Pt₂AgTe₃ (space group P3̄m1, trigonal), neutral tellurium vacancy defect, 36-atom simulation cell
functional: HSE06
remark: doubtful: the average over energy may be far from the value at the Fermi level itself, and can even change the other way
density of states within about 0.4 eV of the Fermi level: 0.164 states/eV per atom

NbMo2Se6, sheet
functional: PBEsol+DMFT
largest lasting moment of a d shell in the paramagnet: 0.306 μB
largest instantaneous moment of a d shell: 1.781 μB